crystal & symmetry & system & functional & remark & ΔHf [eV/atom] \\
\hline
ordered Sc2Se1.5Te0.25S1.25 & P2/m & - & rev-vdW-DF2 & - & -1.76 \\
Ti5C2N3 & Immm & - & hybrid DFT (HSE06) & - & -1.55 \\
Mg2Rh2Si & P4/mbm & - & hybrid DFT (HSE06) & doubtful: it includes the strain energy of another functional's geometry & -0.82 \\
Ir3Co & R-3m & - & MACE-MPA-0 (machine-learned potential) & - & 0.04 \\
Ti2WAl & P4/mmm & - & hybrid DFT (HSE06) & doubtful: it includes the strain energy of another functional's geometry & -0.30 \\
BaCu2InSeS3 & Cm & - & DFT (PBEsol) & - & -0.77 \\
Nb2V3Al & R-3m & - & DFT (r2SCAN) & - & -0.16 \\
TiTaNb3 & C2/m & - & hybrid DFT (HSE06) & doubtful: it includes the strain energy of another functional's geometry & 0.02 \\
Au8Sn & I4/mmm & - & r2SCAN+SOC & - & 0.02 \\
Lu2PbCl2 & R-3m & free-standing 2D crystal, 1 layer thick & HSE06+D3(BJ) & doubtful: it includes the strain energy of another functional's geometry & -1.42 \\
TiPdAl & P6_3/mmc & - & hybrid DFT (HSE06) & doubtful: it includes the strain energy of another functional's geometry & -0.76 \\
Y2AgSe & Cmcm & - & DFT (PBEsol) & - & -1.10 \\
Zr3Sb4 & I4/mmm & - & PET-MAD-S 1.6 (machine-learned potential) & - & -0.60 \\
TiMnPd6Zn8 & I4/mmm & - & BEEF-vdW & doubtful & -0.41 \\
Nb3HfO8 & Pmmm & - & DFT (PBEsol) & - & -2.85 \\
Y4CoNi2Ga & Pmm2 & - & hybrid DFT (HSE06) & doubtful: it includes the strain energy of another functional's geometry & -0.31 \\